Compound	Space group	System	Theory	Remark	Result
NbRu2Cu intermetallic	P4/mmm	neutral ruthenium antisite on the copper site (RuCu), 32-atom cell, μi = μi(pure element)	r²SCAN	-	E_f -0.30 eV
AuCu6Sn5	P-6m2	neutral Au-on-Sn antisite (site 3 of 3), 36-atom cell, from the pure elements	r²SCAN	-	E_f 0.43 eV
ordered Ba0.75Ca0.25Se	Cmmm	-	TASK	-	computed band gap Eg 3.32 eV
Zn12Sb5As3O24	P1	-	SevenNet-0+D3(BJ) (machine-learned potential)	-	Voigt–Reuss–Hill shear modulus 14.56 GPa; Hill-averaged Young's modulus 35.67 GPa; highest Γ-point phonon frequency of the simulation cell 717.2 1/cm; energy of mixing ΔE_mix (reference states: Zn3As2O6 and Zn3Sb2O6, both in space group P21/c) 3.510 meV/atom; ν_VRH 0.225; polycrystalline longitudinal elastic wave velocity vl 2.910 km s⁻¹
Ge3C	-	(11-20) film, about 7 Å thick ({110} on the underlying cubic axes), with Sn for the outermost Ge	optPBE-vdW	-	vacuum work function 4.35 eV
ordered Cs0.4Li0.6At(010)	C2/m	4.8-Å-thick slab	HSEsol	-	electron affinity (EA) 2.13 eV
Sr3Al2Si2	Immm	(010) surface, 11.9 Å film	r²SCAN	-	density of states N(E) averaged over approximately EF ± 0.2 eV 0.397 states/eV per atom
Pb4Sn3Se2Te5	Cm	neutral Te vacancy (site 5 of 5), 42-atom cell, from the pure elements	GGA-PBEsol	-	E_f 2.05 eV
HfZr2N	R-3m	(11-20) surface, 4.8 Å film	HLE17	-	computed band gap Eg 0.00 eV
SnGe2Si5	P-42m	-	GFN1-xTB (tight binding)	-	elastic modulus C44 44.55 GPa; ν_VRH 0.302; Vickers hardness (empirical model) 5.466 GPa; polycrystalline longitudinal elastic wave velocity vl 5.991 km s⁻¹; transverse wave speed cT in a polycrystalline solid 3.192 km s⁻¹; elastic Debye temperature θD 370.0 K
MgYZn intermetallic	P31m	aluminum atom occupying a magnesium lattice site (AlMg), 1/9 substitution	GGA-PBEsol	-	substitution energy E_sub -0.57 eV
ordered W0.75Mo0.25	P4/mmm	neutral tungsten vacancy (VW) (next to 4 Mo and 4 W), W-rich limit, 32-atom supercell	HSE	doubtful: it includes the strain energy of another functional's geometry	E_f 4.17 eV
ordered Zn0.25Cd0.75Te	P-43m	-	HSE	-	computed band gap Eg 1.66 eV
InGaNAs	Pmc21	O substituting for N, 1 in 8	HSE	-	computed max. energy gap near EF 0.215 eV; computed energy gap between occupied and unoccupied states 0.000 eV
FeNb2Te3S3	Cm	-	MACE-MPA-0 (machine-learned potential)	doubtful: it includes the strain energy of another functional's geometry	energy of mixing ΔE_mix (reference states: FeNb2S6 and FeNb2Te6, both in space group C2/m) -12.55 meV/atom
NaGaGeS4	I-4	aluminum atom occupying a germanium lattice site (AlGe), 1/4 substitution	GGA-PBEsol	-	total magnetic moment per cell 0.908 μB; maximum atom-resolved spin moment 0.077 μB